According to LAK on r2SCAN geometries, a Ga atom (bonded to 5 O; 3.67 Å from the defect) at an O vacancy holding two H (charge 0; as two H on metals; the missing O was bonded to 1 In, 1 Ga and 2 Zn; nearest metals Ga at 1.8 Å, Zn at 1.8 Å, Zn at 2.5 Å, In at 2.9 Å and Zn at 3.5 Å) in amorphous mixed oxide of indium, gallium and zinc in the atomic proportions 1:3:6 (remark: such values missed their lab check; a learned potential made the glass; includes a lasting rearrangement of the glass) has a quadrupole coupling C_Q of ⁷¹Ga of -20.5 MHz.
At the LAK on r2SCAN geometries level, a Ga atom (bonded to 4 O at 1.81 to 1.89 Å) in amorphous Ga-Zn-O with Ga:Zn = 2:1 (defect-free, melt-quenched sample 1) (remark: such values missed their lab check; a learned potential made the glass) shows a quadrupole coupling C_Q of ⁷¹Ga of 17.3 MHz.
According to LAK on r2SCAN geometries, a Ga atom (bonded to 5 O; 3.52 Å from the defect) at an O vacancy holding two H (charge 0; as two H on metals; the missing O was bonded to 1 Ga and 2 Zn; nearest metals Zn at 1.7 Å, Ga at 2.2 Å, Zn at 2.6 Å, Zn at 3.3 Å and Ga at 3.7 Å) in amorphous InGaZnO4 of low density (5.53 g/cm³) (remark: such values missed their lab check; a learned potential made the glass; includes a lasting rearrangement of the glass) has a quadrupole coupling C_Q of ⁷¹Ga of 16.1 MHz.
According to HSE06 on r2SCAN geometries, a Ga atom (bonded to 5 O at 1.86 to 2.27 Å) in amorphous In-Ga-O with In:Ga = 2:1 (defect-free, melt-quenched sample 2) (remark: such values missed their lab check; a learned potential made the glass) has a quadrupole coupling C_Q of ⁷¹Ga of -16.0 MHz.
At the DFT (r2SCAN) level, a Ga atom (bonded to 5 O; 3.72 Å from the defect) at interstitial H (charge -1; as a hydroxyl; nearest metals Ga at 2.4 Å, In at 2.5 Å, Ga at 3.0 Å, In at 3.3 Å and Ga at 3.3 Å) in amorphous mixed oxide of indium, gallium and zinc in the atomic proportions 1:2:1 (remark: such values missed their lab check; a learned potential made the glass; metals trap two of the electrons, and in HSE06 such forms are almost never as stable as charge +1; includes a lasting rearrangement of the glass) shows a quadrupole coupling C_Q of ⁷¹Ga of -21.6 MHz and a field-gradient asymmetry η of 0.62.
According to LAK on r2SCAN geometries, a Ga atom (bonded to 4 O; 3.98 Å from the defect) at an O vacancy holding one H (charge +1; as H on metal; the missing O was bonded to 2 In and 1 Ga; nearest metals Ga at 1.7 Å, In at 2.1 Å, In at 2.8 Å, Ga at 3.1 Å and Ga at 3.2 Å) in amorphous In-Ga-O with In:Ga = 1:1 (remark: such values missed their lab check; a learned potential made the glass) has a quadrupole coupling C_Q of ⁷¹Ga of -9.4 MHz.
According to r2SCAN with semicore states, a Ga atom (bonded to 4 O at 1.84 to 1.93 Å) in amorphous mixed oxide of indium, gallium and zinc in the atomic proportions 1:3:2 (defect-free, melt-quenched sample 2) (remark: such values missed their lab check; a learned potential made the glass) has a quadrupole coupling C_Q of ⁷¹Ga of 17.5 MHz.
At the HSE06 on r2SCAN geometries level, a Ga atom (bonded to 4 O at 1.83 to 1.86 Å) in amorphous mixed oxide of indium, gallium and zinc in the atomic proportions 4:1:1 (defect-free, melt-quenched sample 3) (remark: such values missed their lab check; a learned potential made the glass) shows a quadrupole coupling C_Q of ⁷¹Ga of -17.2 MHz.
According to HSE06 on r2SCAN geometries, a Ga atom (bonded to 4 O; 2.33 Å from the defect) at interstitial H (charge -1; as a hydroxyl; nearest metals Ga at 2.3 Å, Zn at 2.8 Å, Ga at 3.0 Å, Ga at 3.1 Å and Ga at 3.1 Å) in amorphous Ga-Zn-O with Ga:Zn = 5:1 (remark: such values missed their lab check; a learned potential made the glass; metals trap two of the electrons, and in HSE06 such forms are almost never as stable as charge +1) has a quadrupole coupling C_Q of ⁷¹Ga of 17.5 MHz.
At the LAK on r2SCAN geometries level, a Ga atom (bonded to 5 O; 2.60 Å from the defect) at interstitial H (charge +1; as a hydroxyl; nearest metals Ga at 2.4 Å, Ga at 2.6 Å, Ga at 2.6 Å, Ga at 3.1 Å and Ga at 3.4 Å) in amorphous Ga2O3 (remark: such values missed their lab check; a learned potential made the glass; includes a lasting rearrangement of the glass) shows a quadrupole coupling C_Q of ⁷¹Ga of -21.3 MHz.
According to DFT (r2SCAN), a Ga atom (with a share of the trapped electrons; neighbours O at 1.86, 1.93 and 1.95 Å; nearest metal In at 2.69 Å; 2.95 Å from the defect) at interstitial H (charge -1; as a hydroxyl; nearest metals In at 2.4 Å, In at 2.5 Å, In at 2.9 Å, Ga at 2.9 Å and Ga at 3.3 Å) in amorphous mixed oxide of indium, gallium and zinc in the atomic proportions 3:1:1 (remark: such values missed their lab check; a learned potential made the glass; metals trap two of the electrons, and in HSE06 such forms are almost never as stable as charge +1) has a quadrupole coupling C_Q of ⁷¹Ga of -12.5 MHz and a field-gradient asymmetry η of 0.26.
According to DFT (r2SCAN), a Ga atom (bonded to 4 O at 1.82 to 1.89 Å) in amorphous In-Ga-Zn oxide (In:Ga:Zn = 1:1:2) (defect-free, quenched sample 2) (remark: such values missed their lab check; a learned potential made the glass) has a quadrupole coupling C_Q of ⁷¹Ga of -12.4 MHz and a field-gradient asymmetry η of 0.77.
According to DFT (r2SCAN), a Ga atom (bonded to 4 O; 3.09 Å from the defect) at interstitial H (charge -1; as a hydroxyl; nearest metals Zn at 2.4 Å, In at 2.7 Å, In at 2.8 Å, Ga at 2.9 Å and In at 3.1 Å) in amorphous mixed oxide of indium, gallium and zinc in the atomic proportions 2:2:1 (remark: such values missed their lab check; a learned potential made the glass; metals trap two of the electrons, and in HSE06 such forms are almost never as stable as charge +1) has a quadrupole coupling C_Q of ⁷¹Ga of 19.2 MHz and a field-gradient asymmetry η of 0.54.
At the LAK on r2SCAN geometries level, a Ga atom (bonded to 5 O at 1.82 to 2.29 Å) in amorphous In-Ga-O with In:Ga = 1:2 (defect-free, melt-quenched sample 1) (remark: such values missed their lab check; a learned potential made the glass) shows a quadrupole coupling C_Q of ⁷¹Ga of 14.5 MHz.
At the LAK on r2SCAN geometries level, a Ga atom (bonded to 4 O at 1.79 to 1.88 Å) in amorphous mixed oxide of indium, gallium and zinc in the atomic proportions 2:1:1 (defect-free, melt-quenched sample 7) (remark: such values missed their lab check; a learned potential made the glass) shows a quadrupole coupling C_Q of ⁷¹Ga of -13.2 MHz.
At the LAK on r2SCAN geometries level, a Ga atom (bonded to 5 O; 3.53 Å from the defect) at an O vacancy holding one H (charge -1; as H on metal; the missing O was bonded to 1 In and 2 Ga; nearest metals Ga at 1.6 Å, Ga at 2.2 Å, In at 2.5 Å, Ga at 2.7 Å and Ga at 3.5 Å) in amorphous In-Ga-Zn oxide (In:Ga:Zn = 2:3:1) (remark: such values missed their lab check; a learned potential made the glass; it may ionize in a larger cell; metals trap two of the electrons, and in HSE06 such forms are almost never as stable as charge +1; the sign means little, as η is near 1) shows a quadrupole coupling C_Q of ⁷¹Ga of 8.6 MHz.